First-principles data

SiOCH, modeled as methylated amorphous SiO₂ with 2.8 Si-CH₃ and 1.4 OH per nm², reaction O-[C3H9Si]* + Ni(dmap)2 → O-Ni(dmap)* + [C3H9Si]dmap (Ni(dmap)2 = bis(1-dimethylamino-2-propoxo)nickel) at a full inhibitor layer of (dimethylamino)trimethylsilane (bound by SiMe3(NMe2) + H* → SiC3H9* + C2H7N; 0.7 per nm²), 1.45 nm² cell; r2SCAN+rVV10 (remark: an unconfirmed saddle; one patch of a glass that a learned potential made; the slab may have a lower form); atoms-in-molecules (AIM) charge of the reacting Si atom at the transition state: 3.02 e; atoms-in-molecules (AIM) charge of the reacting Ni atom at the transition state: 1.02 e
clean W(110) surface, reaction MoF6 → MoF5* + F* at a full inhibitor layer of ethanol (bound by EtOH → C2H5O* + ½ H2; 6.7 per nm²), 1.48 nm² cell; optB88-vdW//r2SCAN+rVV10 (remark: not checked against measurements); E(adsorbed products) − E(separated reactants): -2.30 eV
a-TiO₂ with an OH site density of 4.1 sites/nm², bis(acetylacetonato)dicarbonylruthenium adsorbed, 1.46 nm² cell; optB88-vdW//r2SCAN+rVV10 (remark: not checked against measurements; a lower, reacted state exists; one patch of a glass that a learned potential made); adsorption energy of the intact molecule, negative when bound: -1.44 eV
Ru(0001), with a quarter layer of O in hcp hollows (2×2), reaction Ru(tmm)(CO)3 → Ru(tmm)(CO)2* + CO* (Ru(tmm)(CO)3 = tricarbonyl(trimethylenemethane)ruthenium) at a full inhibitor layer of (dimethylamino)trimethylsilane (bound by SiMe3(NMe2) → SiC3H9* + C2H6N*; 1.1 per nm²), 1.76 nm² cell; optB88-vdW//r2SCAN+rVV10 (remark: not checked against measurements; the inhibitors move aside, over an unknown barrier); E(adsorbed products) − E(separated reactants): -1.51 eV
(0001) surface of wurtzite CoO bearing 5.7 bridging OH groups per square nanometre, representing cobalt native oxide, reaction O-H* + Ru(EtCp)2 → O-Ru(EtCp)* + EtCpH (Ru(EtCp)2 = bis(ethylcyclopentadienyl)ruthenium) at a full inhibitor layer of 3-hexyne (bound by hexyne + H* → C6H11*; 2.8 per nm²), less one molecule per cell,, 1.40 nm² cell; r2SCAN+rVV10 (remark: not checked against measurements); transition-state level, with the zero of energy at the separated reactants: 1.94 eV; surface reaction barrier starting from the adsorbed state: 2.87 eV; ΔETS, inhibited minus uninhibited surface, each at its best site: 1.11 eV; E(adsorbed products) − E(separated reactants): 1.07 eV; reaction energy between isolated reactants and isolated products: 1.57 eV
amorphous WO3 with 4.1 OH per nm² (a model of tungsten's native oxide), carrying the product of O-H* + Ru(tmm)(CO)3 → O-Ru(CO)3(tmm·H)*, reaction Ru(CO)3(tmm·H)* + H2 → Ru(CO)2(tmm·H)(H2)* + CO, 1.46 nm² cell; r2SCAN+rVV10 (remark: not checked against measurements; one patch of a glass that a learned potential made); reaction energy between isolated reactants and isolated products: 1.55 eV
clean Cu(111) surface, (1-ethyl-1,4-cyclohexadiene)(ethylbenzene)ruthenium adsorbed on a full inhibitor layer of acetic acid (bound by AcOH → C2H3O2* + ½ H2; 6.7 per nm²), less one molecule per cell,, 1.48 nm² cell; transition-state theory on r2SCAN+rVV10 (remark: not checked against measurements; with estimated vibrations); activation energy for molecular desorption from the Arrhenius equation at 250 °C: 0.63 eV; log10 of the prefactor of molecular desorption in s⁻¹ at 250 °C: 19.1; lg(k_des/s⁻¹), molecular desorption, T = 150 °C: 11.5; lg(k_des/s⁻¹), molecular desorption, T = 250 °C: 13.0
distorted cubic TaN(100), bare, reaction HfCp(OMe)3 → C8H13HfO3* + H* (by C-H scission, on the surface's metal atoms; HfCp(OMe)3 = (cyclopentadienyl)trimethoxohafnium), 1.54 nm² cell; r2SCAN+rVV10 (remark: this method missed its lab check on barriers; a structure isn't fully relaxed; the ideal slab's distortion is peculiar to this cell); surface reaction barrier starting from the adsorbed state: 1.32 eV; transition-state level, with the zero of energy at the separated reactants: -3.26 eV
a-HfO₂ with an OH site density of 6.7 sites/nm², reaction Ge2H6 → GeH3* + GeH3*, 1.19 nm² cell; r2SCAN+rVV10 (remark: this method missed its lab check on barriers; a lower path may exist; one patch of a glass that a learned potential made); surface reaction barrier starting from the adsorbed state: 1.10 eV; transition-state level, with the zero of energy at the separated reactants: 0.47 eV
bare TiN(100), reaction Ru(acac)2(CO)2 → Ru(acac)(CO)2* + acac* (Ru(acac)2(CO)2 = bis(acetylacetonato)dicarbonylruthenium), 1.78 nm² cell, gas at 10 Pa; transition-state theory on r2SCAN+rVV10 (remark: this method missed its lab check on sticking probabilities; from a constrained structure, not a true saddle; the adsorbed molecule has a nearly broken bond; with estimated vibrations); log10 of the site-normalized net reaction rate in s⁻¹ at 150 °C, with competing channels neglected: -34.1; log10 of the site-normalized net reaction rate in s⁻¹ at 250 °C, with competing channels neglected: -25.5; log10 of the site-normalized net reaction rate in s⁻¹ at 350 °C, with competing channels neglected: -19.6; log10 of the site-normalized net reaction rate in s⁻¹ at 450 °C, with competing channels neglected: -15.4
Si(100)-(2×1), with one NH2 and one H on each dimer, and every NH2 on the same side of the row, tetrakis(ethylmethylamido)hafnium adsorbed, 1.18 nm² cell; transition-state theory on optB88-vdW//r2SCAN+rVV10 (remark: not checked against measurements; crowded by its periodic images); activation energy for molecular desorption from the Arrhenius equation at 250 °C: 1.10 eV; lg(k_des/s⁻¹), molecular desorption, T = 150 °C: 8.0; lg(k_des/s⁻¹), molecular desorption, T = 250 °C: 10.5; lg(k_des/s⁻¹), molecular desorption, T = 350 °C: 12.2
amorphous MoO3 with 4.1 OH per nm² (a model of molybdenum's native oxide) versus amorphous SiO2 with 4.1 OH per nm², initial uptake of (1,3-cyclohexadiene)(p-cymene)ruthenium with no inhibitor, precursor at 10 Pa; transition-state theory on rev-vdW-DF2//r2SCAN+rVV10 (no better than guessing on published processes) (remark: this method missed its lab check on sticking probabilities; first steps on ideal surfaces, not a film's selectivity; one patch of a glass that a learned potential made; the limits are for a further step that takes 1 s or no time; the slab has a lower form; this approach missed its lab check on selectivity; uptake on SiO2 may be too low; uptake on oxidised Mo is rough); lower limit of the base-10 logarithm of the rate of uptake on oxidised Mo relative to that on SiO₂ at 150 °C: -5.8; lower limit of the base-10 logarithm of the rate of uptake on oxidised Mo relative to that on SiO₂ at 250 °C: -5.0; lower limit of the base-10 logarithm of the rate of uptake on oxidised Mo relative to that on SiO₂ at 350 °C: -4.0; upper limit of the common logarithm of the ratio of the uptake rate on oxidized molybdenum to that on SiO₂ at 150 °C: 9.8; upper limit of the common logarithm of the ratio of the uptake rate on oxidized molybdenum to that on SiO₂ at 250 °C: 8.2; upper limit of the common logarithm of the ratio of the uptake rate on oxidized molybdenum to that on SiO₂ at 350 °C: 8.4
clean Mo(110) surface, reaction Mo(cht)(CO)3 → Mo(cht)(CO)2* + CO* (Mo(cht)(CO)3 = tricarbonyl(cycloheptatriene)molybdenum) at a full inhibitor layer of acetic acid (bound by AcOH → C2H3O* + O* + ½ H2; 3.9 per nm²), 1.54 nm² cell, gas at 10 Pa; transition-state theory on r2SCAN+rVV10 (remark: not checked against measurements; a spectator ligand has slipped on or left its metal; from a constrained structure, not a true saddle; the top may be a constrained point on the way into the layer; with estimated vibrations); Arrhenius activation energy of the reaction from the adsorbed state at 250 °C: 1.05 eV; log10(A / s⁻¹) for the reaction from the adsorbed state at 250 °C: 9.7; log10[k(250 °C)/s⁻¹] for the adsorbed precursor state reacting: -0.4; lg(rf / s⁻¹) per site, reverse reaction excluded, T = 250 °C: -7.3
Si₀.₅Ge₀.₅(100):OH,H with OH on Si and H on Ge in each dimer, alternating sides along the row, reaction O-H* + Ru(tmm)(CO)3 → O-Ru(CO)3(tmm·H)* (Ru(tmm)(CO)3 = tricarbonyl(trimethylenemethane)ruthenium), 1.22 nm² cell; ωB97M-V//r2SCAN+rVV10 (remark: not checked against measurements; one random arrangement of the alloy); E(adsorbed products) − E(separated reactants): -0.77 eV
clean Rh(111) surface, reaction Hf(NMe2)4 → C8H23HfN4* + H* (by C-H scission; Hf(NMe2)4 = tetrakis(dimethylamido)hafnium), 0.99 nm² cell; rev-vdW-DF2//r2SCAN+rVV10 (remark: r2SCAN+rVV10 missed its lab check on barriers; crowded by its periodic images; its electronic state is in doubt; r2SCAN+rVV10's magnetism here may be an artefact); surface reaction barrier starting from the adsorbed state: 0.43 eV; transition-state level, with the zero of energy at the separated reactants: -2.85 eV